1. monoclinic Y₂GdScS₆ (space group C2/m): PBEsol hole effective mass (harmonic mean over directions) 0.546 m0, maximum local spin moment 6.766 Bohr magnetons
2. tetragonal Sr₂LuO₃F (space group P4/nmm): PBEsol hole effective mass (harmonic mean over directions) 1.409 m0
3. triclinic CH₃N₃O₂S (space group P-1), under uniaxial strain of +2% in the [001] direction: LDA hole effective mass (harmonic mean over directions) 5.033 m0
4. monoclinic C₁₄H₈N₂ (space group P2₁), under an applied pressure of 3 GPa: SCC-DFTB+LJ (tight binding) (remark: doubtful: this method may have relaxed the cell to another structure than the given one) hole effective mass (harmonic mean over directions) 4.882 m0
5. CuTaF6 (space group C2/m): rev-vdW-DF2 (remark: doubtful) hole effective mass (harmonic mean over directions) 2.479 m0
6. monoclinic Li₃Y₃Pd₂PtSi₃ (space group Cc): SOGGA11 hole effective mass (harmonic mean over directions) 0.263 m0, relative energy E_rel (reference: Imm2 ordering) 0.042 meV/atom
7. triclinic C₆H₁₆B₂Cl₄N₂ (space group P-1), ε_biax = +4.5% in the (001) plane, all other strains zero: rVV10 (remark: doubtful) hole effective mass (harmonic mean over directions) 4.247 m0
8. triclinic C₂₂H₁₀Cl₄N₂ (space group P-1), under an applied pressure of 1.5 GPa: BEEF-vdW (remark: doubtful) hole effective mass (harmonic mean over directions) 3.309 m0